r2SCAN ΔSCF on r2SCAN+rVV10 geometries run on pristine Pd(111), N atom (in C6H18N3Si; bonded to 2 C and Si, and to Pd of the surface; one of 2 alike) of reacted SiH(NMe2)3 (split into C6H18N3Si (on Pd) and H (on Pd)), coverage 0.95 per nm² (remark: not checked against measurements; other products may be lower) finished: work-function-corrected N 1s BE shift (adsorbate-free surface Φ added) relative to N coordinated to 2 C and one Si in tris(dimethylamino)silane (TDMAS) vapor = 0.15 eV, initial-state part of the N 1s shift (relative to N bonded to 2 C and Si in gaseous SiH(NMe2)3, after adding the adsorbate-free surface's work function) = 3.12 eV, final-state (screening) part of the N 1s shift (relative to N bonded to 2 C and Si in gaseous SiH(NMe2)3, after adding the adsorbate-free surface's work function) = -2.97 eV
rev-vdW-DF2 run on AlH(CH3)/Al3Ti(110) (Al termination, CH3CH(CH3)O precoverage 3.6 nm⁻²), 1.4 nm² cell (remark: this method missed its lab check on clean surfaces; the layer rearranges into a higher form than its reference, and a lower one may exist) finished: energy of formation from Al(s) and CH4(g) = -0.39 eV, change in E_ads with respect to the pristine surface (positive = less strongly bound) = -0.21 eV
PBE0-D3(BJ) on r2SCAN+rVV10 geometries run on amorphous SrTiO3 network, reaction Ti-O + NH3 → Ti-NH2 + H-O of one molecule with one Ti-O bond, lowest found in a search over such bonds (remark: barely checked against measurements; a learned potential made the glass; probably about 0.2 eV too low, to judge by coupled cluster on molecules; the search is unsure in glasses with a metal; the attacked bond doesn't fully break) finished: transition-state energy relative to the gas-phase molecule and pristine glass = 0.00 eV
HSEsol run on rock salt magnesia, Ga substituting for Mg complexed with Li substituting for Mg, in its lowest form at each charge (remark: not checked against measurements) finished: algebraically smallest eigenvalue of Pij, the elastic dipole tensor, in the 0 charge state (positive if the crystal expands) = -2.8 eV, median of the three elastic dipole tensor eigenvalues for the defect with charge 0 (positive when the crystal tends to expand) = -2.2 eV, largest eigenvalue of the defect force-dipole tensor at charge 0 (positive when the defect expands the lattice) = -2.0 eV
RPBE on rescaled r2SCAN geometries run on hexagonal Ta5N6 [P63/mcm, No. 193], bound H–vacancy pair, with the vacancy on the N site, (remark: not checked against measurements; the real crystal is probably full of vacancies, unlike this ideal one) finished: common logarithm of the vacancy content per matrix atom that puts half of the H in H–vacancy complexes at 100 °C = -18.1, common logarithm of the vacancy content per matrix atom that puts half of the H in H–vacancy complexes at 400 °C = -10.2, common logarithm of the vacancy content per matrix atom that puts half of the H in H–vacancy complexes at 800 °C = -6.7
harmonic transition-state theory on RPBE//rev-vdW-DF2 run on dissociation of adsorbed Si2Cl6 into adsorbed SiCl2SiCl3 and Cl on the I-covered, Si-terminated Mo3Si(110) surface (5.2 I nm⁻²), 1.35 nm² cell (remark: a lower path may have been missed; only an estimate, as no saddle converged; may be too fast, as any rise to the separated fragments isn't counted; the reactant is unbound in this method, so this means little) finished: log10(kf/s⁻¹) at 200 °C = -7.1, log10(kf/s⁻¹) at 300 °C = -3.8, log10(kf/s⁻¹) at 400 °C = -1.5
HSE06 run on monoclinic gallia, Ge substituting for Ga complexed with Ti substituting for Ga, charge +1, spin 1/2, on the Ga site with 4 O at a mean 1.84 Å and the Ga site with 6 O at a mean 2.00 Å, about C1 symmetry, nucleus: Ti with 6 O at 1.96 to 2.13 Å, part of the defect and with the most spin (remark: not checked against measurements) finished: ⁴⁷Ti quadrupolar coupling constant = 34.0 MHz, EFG asymmetry parameter η = 0.56
HSE06 on r2SCAN geometries run on Y_i in amorphous LaAlO3, mean over cells' lowest sites (remark: not checked against measurements; a learned potential made the glass; charge or spin leaves the guest in some cells) finished: trap level Et − Ev (3+/2+) = 3.95 eV
LDA on r2SCAN+rVV10 geometries run on short-circuited RuAl(110)/Hf0.5Zr0.5O2(001)/RuAl(110) capacitor with a ferroelectric Pca2_1 film, 8 cation planes thick, ordered alloy, CsCl-type RuAl strained to fit the film, abrupt single-domain model, polarization counted from cubic fluorite, with 1/2 O added and 1/2 H added for each outermost cation at its top interface (remark: not checked against measurements; such voltages were far off in lab checks, mostly with the wrong sign) finished: top-minus-bottom electron barrier asymmetry at D = 0, expressed as a voltage = 0.08 V
PBEsol run on a-InGaZnO4 with 6.9 surface OH sites per nm², band of the Ga-O stretch of O bonded to two Ga and In (mixed with the In-O stretch of O bonded to two Ga and In; one mode per cell) at the reacting site after the step O-GaMe2* + H2O → O-GaMe(OH)* + CH4 (earlier: GaMe3 binds at O-H and loses Me as CH4), 1.2 nm² cell (remark: one small patch, and a learned potential made the glass; the product may have lower forms) finished: average length of the stretching bonds = 1.885 angstrom
harmonic transition-state theory on rev-vdW-DF2 run on the reaction Ru(hfac)2(CO)2* → Ru(hfac)2(CO)* + CO* on Ru(0001) precovered with 5.0 H per nm², 1.59 nm² cell, hfac: hexafluoroacetylacetonate (remark: this method missed its lab check on clean surfaces' barriers; the search may have missed a lower arrangement of the layer; may be too fast, as any rise to the separated fragments isn't counted) finished: log10(kf/s⁻¹) at 200 °C = 10.6, log10(kf/s⁻¹) at 300 °C = 11.1, log10(kf/s⁻¹) at 400 °C = 11.5
optB86b-vdW on r2SCAN geometries run on ZrC [Fm-3m], Sn migration by the vacancy mechanism, on Zr's site, paired with a vacancy of Zr (remark: the same calculation in r2SCAN missed its lab check; a lower path may be missing) finished: Ea for diffusion at constant cv = 3.06 eV
PBEsol ΔSCF on r2SCAN+rVV10 geometries run on bare, unpassivated (10-10) GaN, Ru atom (in O4Ru; bonded to 4 O, and to N of the surface) of reacted RuO4 (split into O3Ru (on Ga and N) and O (on Ga)), coverage 1.01 per nm² (remark: not checked against measurements; other products may be lower; less sure, as electrons probably drifted into a level that the hole pulls down; less sure for a transition metal in a compound) finished: XPS chemical shift of Ru 3d5/2 vs. Ru bonded to 4 O in RuO4(g) = -6.34 eV
r2SCAN+rVV10 run on wurtzite ZnS with Mg on 50% of the cation sites, stress-free, one quasi-random Zn24Mg24S48 cell finished: cell volume normalized per cation site = 41.81 Å³, c/a ratio = 1.625, average internal parameter u = 0.3768
rev-vdW-DF2 run on NiCl on Ni/Si-terminated NiSi(111) with 7.8 preadsorbed Ni atoms/nm², 1.16 nm² cell finished: minimum adsorbate–surface Ni–Si distance = 2.23 angstrom, shortest Ni-Ni bond length at the adsorbate/surface interface = 2.50 angstrom, minimum adsorbate–surface Cl–Ni distance = 2.33 angstrom, intramolecular Ni–Cl bond length of the adsorbed species = 2.25 angstrom
TASK on r2SCAN geometries run on wurtzite CdS (P63mc) with I on 6.25% of the S sites (1.2×10²¹ cm⁻³), periodic array of neutral dopants, at the undoped r2SCAN+rVV10 lattice, no spin-orbit coupling (remark: not checked against measurements) finished: folding-corrected band slope dE/dk at the Fermi surface relative to the undoped band's = 1, Bloch spectral weight of the unfolded band at the Fermi level EF = 83 %, I band character at EF = 1.4 %, Fermi-surface band character from the original atom on the dopant site, before substitution = 3.0 %
HSE06 on r2SCAN+rVV10 geometries run on wurtzite GaN co-doped with Mg (4.17% of cation sites) and Ge (4.17% of cation sites), stress-free, one quasi-random Ga44Mg2Ge2N48 cell, uniform polarization reversal through the layered hexagonal structure (remark: not checked against measurements) finished: transition-state energy for polarization switching, relative to the initial polar state = 470.7 meV per formula unit
r²SCAN run on hexagonal La2O3 [P-3m1], F on O's site next to Si on La's site, charge +2, at a 6-fold site of O, Cs symmetry, local vibrational mode: the 4th highest of 4, mainly a stretch of O-Si finished: fractional contribution of the defect's silicon atom to the kinetic energy of the mode = 0.38, mode kinetic energy fraction on O at 1.68 Å from the defect's Si = 0.21, fraction of the mode's kinetic energy on an O atom 1.65 Å from the defect's Si (largest fraction among 3 such atoms) = 0.15, KE(O)/KE(mode) for O at 1.65 Å from defect Si (2nd highest ratio of 3 such atoms) = 0.12, fraction of the mode's kinetic energy on an O atom 1.65 Å from the defect's Si (3rd largest fraction among 3 such atoms) = 0.12, inclination to the c axis of the motion of the silicon atom in the defect = 3 deg
r2SCAN+rVV10//rev-vdW-DF2 run on the reaction Rh(cod)(Cp)* + O* → Rh(cyclo[CH2CH2CHCHCH2CHCHCH])(Cp)* + OH* on Rh(100), cod: 1,5-cyclooctadiene (remark: the same calculation in rev-vdW-DF2 missed its lab check; a lower path, on which other bonds change too, may exist) finished: barrier height from the separately adsorbed reactants = 1.69 eV
PBE0-D3(BJ)//ωB97X-D3(BJ) run on the gas-phase ligand exchange WO2(C2H5)Cl + Zn(C2H5)2 → WO2(C2H5)2 + Zn(C2H5)Cl (remark: not checked against measurements; DFT didn't confirm the whole path; the saddle lies below the separated products; part of the path wasn't followed, so the barrier may be higher) finished: singlet TS enthalpy at 298 K with respect to the isolated reactants = -46.6 kJ mol⁻¹
HSE06 ΔSCF on r2SCAN+rVV10 geometries run on hydroxylated monoclinic HfO2(-111), with 2.3 terminal OH, 2.3 bridging OH and 2.3 H2O per nm², surface Hf atom (bonded to 6 O, and to Br of the adsorbate; 1.9 Å below the adsorbate-free surface's top heavy atom) beside reacted HBr (split into Br (on Hf) and H (on O)), coverage 0.76 per nm² (remark: its lab check passed, but had no case like this; its calibration, in a metal, may not carry over; other products may be lower; less sure for a transition metal in a compound) finished: EB(Hf 4f7/2) (adsorbate-free surface E_vac = 0, calibrated to one experimental line) = 21.01 eV
ωB97X-D3(BJ) run on gas-phase silyl group transfer between ZrF4 and SiHCl3 producing Zr(SiCl3)F3 and HF (remark: an atom bridges the metal and another atom in the product) finished: length of the new zirconium–silicon bond in the first reaction product = 2.68 angstrom, Mayer bond index for the Zr-Si bond formed in the first product = 0.73, first product's Hirshfeld charge on zirconium = 0.80 e
HSE06 ΔSCF on r2SCAN+rVV10 geometries run on amorphous Al2O3 surface with OH at an areal density of 7.2 nm⁻², C atom (in a molecule with no bond to the surface; bonded to H, 2 C and Ru; C-C 1.44 to 1.52 Å, C-Ru 2.15 Å; one of 4 alike) of intact adsorbed (benzene)(1,3-cyclohexadiene)ruthenium, coverage 0.90 per nm² (remark: its lab check passed, but had no case like this; one small patch, and a learned potential made the glass; the surface is metastable, as it has a lower form) finished: EB(C 1s) (adsorbate-free surface E_vac = 0, calibrated to one experimental line) = 288.59 eV
r²SCAN run on orthorhombic Si2CN4 (silicon carbodiimide nitride) [Aea2, No. 41], Hf substituting for Si (remark: this charge state isn't settled) finished: Bader charge of the Hf atom in charge state -3 = 2.45 e